r2SCAN+rVV10 predicts that Cs3Sm3ZrS8 (R-3m) has a ΔE(VB1–VB2) of 0.00 eV.
r²SCAN gives Sn2GeF6 (P-1) a stiffness matrix element C45 of 2.4 GPa, a stiffness matrix element C46 of -0.3 GPa and a stiffness matrix element C56 of 0.7 GPa.
r2SCAN+rVV10 predicts that BaSrSb2As2 (Pm) has a number of electrons in occupied 5p states per Ba atom of 6.0, a band center ε_5p − E_F of occupied Ba states of -13.55 eV, a number of electrons in occupied 5s states per Sb atom of 1.8, a band center ε_5s − E_F of occupied Sb states of -8.93 eV, a number of electrons in occupied 5p states per Sb atom of 3.7 and a band center ε_5p − E_F of occupied Sb states of -2.29 eV.
r²SCAN predicts that Cu9Ag (Cmmm) has a C_abs/V of a small sphere in water (400–700 nm) of 29 μm²/μm³ and a C_abs/V of a small sphere in water (700–1350 nm) of 1.1 μm²/μm³.